r²SCAN+rVV10 gives a surface Ru atom (bonded to 9 Ru, and to S of the adsorbate; level with the adsorbate-free surface's top heavy atom; one of 2 alike) beside the adsorbed product of the step EtSH → SEt* + H* (EtSH dissociates at a bond to H) on clean (0001) surface of ruthenium (θ = 0.99 nm⁻²) (remark: the product may have lower forms) a min. Ru-Ru bond distance of 2.59 Å, a length of the longest ruthenium–ruthenium bond of 2.82 Å and a substrate–adsorbate bond distance d(Ru–S) of 2.28 Å.